DFT results

Calculations on an O atom (bonded to 1 In and 2 Zn at 1.83 to 2.03 Å) in InGaZnO4 (amorphous, low density, 4.75 g/cm³) (undefected host, quenched structure no. 2) with r²SCAN (remark: such values missed their lab check; a learned potential made the glass) yield a ¹⁷O quadrupole coupling constant (C_Q) of 5.29 MHz and an electric field gradient asymmetry parameter of 0.36.